{"compound": "monoclinic HfO2", "space_group": "P21/c", "system": "interstitial Ni, charge -1, spin 1/2, about C1 symmetry, nucleus: O with 1 Ni at 1.99 Å and 3 Hf at 2.12 to 2.16 Å, 1.99 Å from the atom with the most spin", "method": "r²SCAN on HSE06 geometries", "remark": "this charge is never the stable one; in a test radical the isotropic part was over 25% off the all-electron value", "isotropic ¹⁷O HFCC [MHz]": -0.94, "anisotropic ¹⁷O hyperfine coupling constant b (A∥ = a + 2b) [MHz]": -0.92}
{"compound": "quartz (silicon dioxide)", "space_group": "P3_221", "system": "copper dopant on a silicon site, charge +1, spin 2, about C2 symmetry, nucleus: O with 2 Si at 1.59 to 1.63 Å, 4.29 Å from the atom with the most spin, mean of 2 alike", "method": "DD-PBE0 on HSE06 geometries", "remark": "a lower, rearranged state exists", "isotropic ¹⁷O HFCC [MHz]": -1.01, "anisotropic ¹⁷O hyperfine coupling constant b (A∥ = a + 2b) [MHz]": -1.87, "¹⁷O quadrupole coupling constant [MHz]": -5.40, "spin density integrated over the atom's Voronoi cell [electrons]": 0.035}